Calculated properties

compound	symmetry	system	theory	remark	result
α-Al2O3	R-3c	S on O's site, charge +1, spin 1/2, about C2 symmetry, nucleus: O with 4 Al at 1.87 to 2.00 Å, 2.67 Å from the atom with the most spin, mean of 2 alike	PBEsol on HSE06 geometries	this charge is never the stable one	isotropic hyperfine interaction with the oxygen-17 nucleus -5.30 MHz; axial component of the ¹⁷O hyperfine tensor, (A∥ − A_iso)/2 -8.30 MHz; ¹⁷O quadrupole coupling constant 2.21 MHz; net spin within the atom's Voronoi cell 0.051 electrons
pristine wurtzite ZnO(10-10)	-	reaction SiH3* → SiH2* + H* (further dissociation; following SiH3(NiPr2) → SiH3* + NiPr2*; the grafted Si is bonded to one O of the surface), lateral cell area of 1.34 nm²	transition-state theory on r²SCAN+rVV10	not checked against measurements	log10 of the rate coefficient for crossing the barrier, in s⁻¹, at 100 °C 8.0; log10 of the rate coefficient for crossing the barrier, in s⁻¹, at 200 °C 8.8; log10 of the rate coefficient for crossing the barrier, in s⁻¹, at 300 °C 9.4; log10 of the rate coefficient for crossing the barrier, in s⁻¹, at 400 °C 9.7